AsHO2 (No. 33) by r2SCAN+rVV10 -> calculated minimum direct energy gap 4.15 eV
ZrNbTc (I4mm) by PBEsol -> electrical resistivity due to phonon scattering at room temperature along the least resistive direction 7.96 μΩ·cm, ratio of the resistivity along the least conductive direction to that along the most conductive 2.13, phonon-limited electrical resistivity at 77 K from the Ziman formula 1.27 μΩ·cm, phonon-limited temperature coefficient of resistivity α (300 K) 0.371 % per K, Drude relaxation time at room temperature 14.8 fs, plasma frequency (PBEsol) 5.85 eV
Ba2OSb2Zn2 (No. 194) by r2SCAN -> largest eigenvalue of κ_lat (r2SCAN, phonon BTE, T = 300 K) 3.19 W/mK
Fe14SiTi (No. 65) by r2SCAN -> volume per atom 11.8 Å³ per atom
CdCuEr2 (No. 123) by r2SCAN -> volume per atom 22.3 Å³ per atom
CFe4Tb (No. 191) by r2SCAN (remark: 4f moments left out) -> maximum on-site magnetic moment 2.86 μB, J_s 0.00 T, magnitude of the spin polarization at the Fermi level 0.00 %, magnetic energy difference ΔE = E_other − E_FM (lowest-energy other order) -59 meV per magnetic atom
YPtIn (P-62m) by Ziman's formula (on r2SCAN's electron-phonon coupling, with PBEsol's spin-orbit correction) -> r2SCAN phonon-limited temperature coefficient of resistivity α at room temperature with any correction for spin-orbit coupling 0.349 % per K
O16P3VZn6 (No. 1) by r2SCAN -> bulk elastic modulus 35 GPa
AcO4V (No. 14) by r2SCAN+rVV10 -> magnetic moment per atom 0.00 Bohr magnetons per atom
CsLaTe3Zn (No. 63) by AMSET without the carriers' screening of phonons (r2SCAN's bands fitted to HSE06's, with spin-orbit coupling) -> AMSET hole drift mobility at T = 900 K 3 cm²/Vs, (S²σ)_max for hole doping (AMSET, T = 900 K) 3.0 μW/(cm K²), thermoelectric power from AMSET for 10¹⁹ holes/cm³ at 900 K 449 μV/K, peak p-type ZT at 900 K with an assumed lattice thermal conductivity 0.24, AMSET hole mobility along the second-best axis at 900 K 1 cm²/Vs, inverse hole lifetime due to polar phonons in the impurity-free crystal at 900 K 611.2 per ps
Ga3Rh4Ta (No. 139) by r2SCAN -> volume per atom 14.2 Å³ per atom
CdIn2Se4 (P-42m) by ensemble Monte Carlo (on r2SCAN's valleys corrected by HSE06) -> percentage fall in electron velocity from its maximum on doubling the field 27 %, electron v_d,max 1.45 10⁷ cm/s, electric field to reach 90% of the maximum electron drift velocity 24 kV/cm, longitudinal electron mobility (∥ E, Monte Carlo) 570 cm²/Vs, field E_peak of maximum electron drift velocity 31 kV/cm, average energy per electron in an electric field of 100 kV/cm 0.875 eV